the Ni₂GeSi (010) surface in Pmn2₁ (10.7 Å slab) was studied in PBE, where its density of states within about 0.2 eV of the Fermi level equals 0.438 states/eV per atom.